compound  system  method  remark  result
Cu(dmap)2 adsorbed on Al-terminated θ-CuAl2(001) precovered with 2.7 C2H5 per nm²  1.83 nm² cell, dmap: 1-dimethylamino-2-propoxide  optB88-vdW//rev-vdW-DF2  the same calculation in rev-vdW-DF2 missed its lab check on clean surfaces; the surface itself rearranges; an adsorbed state may be short-lived  chemisorption or physisorption energy (negative if bound) -5.11 eV
MoH2Cp2 adsorbed on Mo(110) precovered with 6.8 O per nm²  surface cell area 1.75 nm²  rev-vdW-DF2  this method missed its lab check on clean surfaces; an adsorbate's ring lies on the surface, and has nearly left its metal  chemisorption or physisorption energy (negative if bound) -3.95 eV
IrCp(CO)2 adsorbed on Ir(211) precovered with 1.6 (Cp) per nm²  1.82 nm² cell  rev-vdW-DF2  this method missed its lab check on clean surfaces  chemisorption or physisorption energy (negative if bound) -4.60 eV
Ti(N(CH3)2)2Cl2 adsorbed on Al-terminated Al3Ti(110) precovered with 7.1 CH3 per nm²  surface cell area 1.4 nm²  rev-vdW-DF2  this method missed its lab check on clean surfaces; an adsorbed state may be short-lived; the layer has a lower arrangement that the search missed; the layer is metastable  chemisorption or physisorption energy (negative if bound) -0.46 eV
SiMe3(NMe2) adsorbed on Ge(110), with one H on each top Ge atom  undissociated, 0.74 molecules/nm²  r2SCAN+rVV10  not checked against measurements  E_slab+ads − E_slab − E_ads,free -0.43 eV
HCl on Al-terminated Ni₂Al₃(101̄1)  -  RPBE//rev-vdW-DF2  the same calculation in rev-vdW-DF2 missed its lab check; some starts fell apart, so it may be short-lived  chemisorption or physisorption energy (negative if bound) -0.01 eV
SiH2(NHtBu)2 adsorbed on bare MgO(100)  undissociated, 0.71 molecules/nm²  rev-vdW-DF2//r2SCAN+rVV10  not checked against measurements  E_slab+ads − E_slab − E_ads,free -1.36 eV
CH₃ adsorbate on the Al₃Sc(111) slab with mixed Al–Sc termination and a pre-existing I adlayer of 5.2 atoms/nm²  surface cell area 1.16 nm²  rev-vdW-DF2  this method missed its lab check on clean surfaces  chemisorption or physisorption energy (negative if bound) -1.88 eV; adsorption energy difference from the bare surface (positive if weaker) 0.29 eV
N₂H₄ on hydroxylated β-Ga₂O₃(010) carrying 5.8 on-top and 5.8 bridging OH groups per square nanometre  undissociated, 0.73 molecules/nm²  HSE06-D3//r2SCAN+rVV10  not checked against measurements  E_slab+ads − E_slab − E_ads,free -1.41 eV
Pt(CH₂CHCH₂)₂ adsorbate on Pt(111)  -  r2SCAN+rVV10//rev-vdW-DF2  the same calculation in rev-vdW-DF2 missed its lab check  chemisorption or physisorption energy (negative if bound) -3.84 eV; formation energy relative to Pt(s), CH₄(g) and H₂(g) 4.53 eV
adsorbed I atom on Cl-precovered Ru(0001), Cl precoverage 6.9 × 10¹⁴ cm⁻²  surface cell area 1.02 nm²  rev-vdW-DF2  this method missed its lab check on clean surfaces  chemisorption or physisorption energy (negative if bound) -2.37 eV; adsorption energy difference from the bare surface (positive if weaker) 1.33 eV
SiH3CH3 adsorbed on Si-terminated tetragonal MoSi2(112) precovered with 5.6 I per nm²  1.24 nm² cell  optB88-vdW//rev-vdW-DF2  the same calculation in rev-vdW-DF2 missed its lab check on clean surfaces; the surface itself rearranges; the search may have missed a lower arrangement of the layer  chemisorption or physisorption energy (negative if bound) -0.39 eV; adsorption energy difference from the bare surface (positive if weaker) -0.01 eV